Calculated properties

We ran r2SCAN on LaPt2Ge2 (P21/m) and found that its colour CIELAB (L*) is 73, its colour CIELAB (a*) is 6, its colour CIELAB (b*) is 4 and its colour CIELAB (C*) is 7. When La2Ru2In (Immm) is calculated with r2SCAN, the colour CIELAB (L*) is 78, the colour CIELAB (a*) is 1, the colour CIELAB (b*) is -1 and the colour CIELAB (C*) is 1. We ran r2SCAN on Ca4Ag2Ga (R-3m) and found that its colour CIELAB (L*) is 85, its colour CIELAB (a*) is 0.00, its colour CIELAB (b*) is 19 and its colour CIELAB (C*) is 19. We ran r2SCAN on La2Pd2Au (P4/mbm) and found that its colour CIELAB (L*) is 74, its colour CIELAB (a*) is 3, its colour CIELAB (b*) is 8 and its colour CIELAB (C*) is 9.